We ran rVV10 on monoclinic HfPtS4 (P2/m, no. 10) and found that its VRH shear modulus G is 22.65 GPa, its Young's modulus (Voigt–Reuss–Hill average) is 57.49 GPa and its Poisson's ratio (Voigt–Reuss–Hill average) is 0.269. We ran PBE+D3(BJ) on hexagonal In2SeS (P-6m2, no. 187) and found that its VRH shear modulus G is 15.60 GPa, its Young's modulus (Voigt–Reuss–Hill average) is 39.64 GPa, its elastic modulus C11 is 68.49 GPa, its elastic modulus C12 is 23.82 GPa and its elastic modulus C13 is 13.85 GPa. We ran MACE-MPA-0 (machine-learned potential) on cristobalite-type boron arsenate and found that its VRH shear modulus G is 41.08 GPa, its Young's modulus (Voigt–Reuss–Hill average) is 95.22 GPa, its elastic modulus C11 is 104.3 GPa, its elastic modulus C12 is -15.12 GPa, its elastic modulus C13 is 38.35 GPa and its elastic modulus C33 is 108.8 GPa. When rhombohedral YSc2Al2N5 (R3m, no. 160) is calculated with MACE-MPA-0+D3(BJ) (machine-learned potential), the VRH shear modulus G is 133.8 GPa, the Young's modulus (Voigt–Reuss–Hill average) is 331.3 GPa, the elastic modulus C11 is 406.8 GPa, the elastic modulus C12 is 139.4 GPa, the elastic modulus C13 is 95.56 GPa and the elastic modulus C33 is 422.6 GPa. We ran MACE-MPA-0 (machine-learned potential) on monoclinic Ta2NbCN2 (Pm, no. 6) and found that its VRH shear modulus G is 83.16 GPa, its Young's modulus (Voigt–Reuss–Hill average) is 226.3 GPa, its Poisson's ratio (Voigt–Reuss–Hill average) is 0.361, its longitudinal sound velocity vl (polycrystalline) is 5.708 km/s, its polycrystalline shear wave velocity is 2.663 km/s and its ΘD (elastic) is 393.5 K. When cubic KBaSnNbO6 (F-43m, no. 216) is calculated with MACE-MPA-0 (machine-learned potential), the VRH shear modulus G is 88.89 GPa, the Young's modulus (Voigt–Reuss–Hill average) is 219.6 GPa, the elastic modulus C11 is 267.9 GPa, the elastic modulus C12 is 73.64 GPa, the elastic modulus C44 is 83.78 GPa and the Poisson's ratio (Voigt–Reuss–Hill average) is 0.235. When cubic AuScZn2 (Fm-3m, no. 225) is calculated with PET-OMAD-S (machine-learned potential), the VRH shear modulus G is 41.54 GPa, the Young's modulus (Voigt–Reuss–Hill average) is 110.8 GPa, the elastic modulus C11 is 131.3 GPa, the elastic modulus C12 is 101.5 GPa, the elastic modulus C44 is 79.94 GPa and the Poisson's ratio (Voigt–Reuss–Hill average) is 0.334. When rhombohedral Hf2Zr2C3N (R-3m, no. 166) is calculated with PET-OMat-S (machine-learned potential), the VRH shear modulus G is 164.6 GPa, the Young's modulus (Voigt–Reuss–Hill average) is 398.9 GPa, the elastic modulus C11 is 447.9 GPa, the elastic modulus C12 is 118.4 GPa, the elastic modulus C13 is 127.2 GPa and the elastic modulus C33 is 432.8 GPa.